{"formula": "OH-terminated α-quartz SiO2(0001) (geminal silanols, 9.7 OH/nm²)", "case": "etch step (*O)2SiF(OH) + HF(g) + H2O(g) → (*O)2SiF2 + H2O(g) + H2O(g) (HF replacing OH, with H2O as the proton's relay), 1.44 nm² surface cell", "xc": "transition-state theory on HSE06-D3(BJ)//r2SCAN+rVV10", "remark": "r2SCAN+rVV10 missed its lab check on barriers; the products lie above the transition state", "log₁₀ of the surface reaction rate constant k (s⁻¹) from the adsorbed state at 25 °C": -4.3, "log₁₀ of the surface reaction rate constant k (s⁻¹) from the adsorbed state at 250 °C": 2.9, "log₁₀ of the surface reaction rate constant k (s⁻¹) from the adsorbed state at 600 °C": 6.7}